Simulation summary

Task: estimate the r²SCAN+rVV10 result for a surface Al atom (bonded to 5 O; 1.4 Å below the adsorbate-free surface's top heavy atom) beside intact adsorbed BCl3 on hydroxylated α-Al2O3(0001), with 15.3 bridging OH per nm² (coverage 0.73 per nm²) (remark: a bond of the surface opens).
Answer: length of the shortest aluminum–oxygen bond 1.79 Å and length of the longest aluminum–oxygen bond 1.89 Å